DFT results

Calculations on Ti3MoRu3Co (space group P4mm) with GGA-PBEsol yield a mass per unit volume of 9.027 g/cm³, a mean nearest-neighbour distance of 2.596 Å, a unit-cell edge length a of 3.007 Å, a cell parameter along the c axis of 12.24 Å and a mean distance between the molybdenum site and the 14 closest atoms of 2.818 Å.
With r2SCAN meta-GGA, we obtain for Pd5Al2 (space group C2/c) a mass per unit volume of 9.509 g/cm³, a mean nearest-neighbour distance of 2.540 Å, a unit-cell edge length a of 12.59 Å, a lattice parameter b of 4.517 Å, a cell parameter along the c axis of 7.268 Å and a β angle of the conventional unit cell of 97.82 degrees.
Calculations on ThCuSbO (space group P4/nmm) with r2SCAN meta-GGA yield a mass per unit volume of 9.576 g/cm³, a mean nearest-neighbour distance of 2.522 Å, a unit-cell edge length a of 4.101 Å, a cell parameter along the c axis of 8.935 Å and a mean distance between the antimony site and the 4 closest atoms of 2.615 Å.
Calculations on Sr2LuFeO6 (space group Fm-3m) (biaxial ε∥ = -2%, (001) plane) with r2SCAN meta-GGA (remark: not the ground state) yield a mass per unit volume of 6.764 g/cm³, a mean nearest-neighbour distance of 2.045 Å, a distance from lutetium to the closest atom in its first coordination shell of 2.097 Å, a d_max from Lu to its first coordination shell of 2.152 Å and an εzz (z normal to the (001) plane) of 1.159 %.